Simulation summary

## a-Si$_3$N$_4$ surface bearing 4.3 NH$_2$ groups and 4.3 NH groups per nm², bis(ethylcyclopentadienyl)ruthenium adsorbed on a full inhibitor layer of butyltrihydroxysilane (bound by Si(nBu)(OH)3 + NH2* → SiC4H11O3* + NH3; 3.4 per nm²), less one molecule per cell,, slab cell with a surface area of 1.16 nm²
r2SCAN+rVV10 results
remark: one patch of a glass that a learned potential made; the reference layer relaxed to a lower form; the slab has a lower form
shortest distance from the molecule's C to an inhibitor's H: 2.10 Å
vertical position of the precursor's Ru atom relative to the topmost non-hydrogen atom of the unperturbed layer, positive above: -2.0 Å
net Bader charge of the adsorbed molecule: 0.02 e

## clean (111) surface of copper, (cyclopentadienyl)tris(dimethylamido)hafnium adsorbed on a full inhibitor layer of 1-hexyne (bound by BuCCH → C6H9* + ½ H2; 6.1 per nm²), slab cell with a surface area of 1.48 nm²
r2SCAN+rVV10 results
shortest distance from the molecule's C to an inhibitor's H: 2.74 Å
vertical position of the precursor's Hf atom relative to the topmost non-hydrogen atom of the unperturbed layer, positive above: 4.5 Å
net Bader charge of the adsorbed molecule: 0.01 e

## amorphous SiO2 with 4.1 OH per nm², methoxo(methyl)bis(methylcyclopentadienyl)hafnium adsorbed on a full inhibitor layer of trimethoxy(propyl)silane (bound by Si(nPr)(OMe)3 + H* → SiC5H13O2* + CH4O; 2.8 per nm²), less one molecule per cell,, 1.45 nm² cell
r2SCAN+rVV10 results
remark: one patch of a glass that a learned potential made; the slab has a lower form
shortest distance from the molecule's C to an inhibitor's H: 2.62 Å
vertical position of the precursor's Hf atom relative to the topmost non-hydrogen atom of the unperturbed layer, positive above: 0.6 Å
net Bader charge of the adsorbed molecule: 0.01 e

## bare Co(0001), bis(ethylcyclopentadienyl)ruthenium adsorbed on a full inhibitor layer of butanal (bound by butanal → C4H7O* + ½ H2; 6.1 per nm²), less one molecule per cell,, 1.47 nm² cell
r2SCAN+rVV10 results
remark: the reference layer relaxed to a lower form
shortest distance from the molecule's C to an inhibitor's H: 2.61 Å
vertical position of the precursor's Ru atom relative to the topmost non-hydrogen atom of the unperturbed layer, positive above: 2.9 Å
net Bader charge of the adsorbed molecule: 0.01 e

## pristine (100) surface of TiN, tricarbonyl(1,3-cyclohexadiene)ruthenium adsorbed on a full inhibitor layer of acetic acid (bound by AcOH → C2H3O2* + ½ H2; 5.6 per nm²), slab cell with a surface area of 1.78 nm²
r2SCAN+rVV10 results
remark: its electronic state is in doubt
shortest distance from the molecule's C to an inhibitor's H: 2.72 Å
vertical position of the precursor's Ru atom relative to the topmost non-hydrogen atom of the unperturbed layer, positive above: 2.9 Å
net Bader charge of the adsorbed molecule: -0.01 e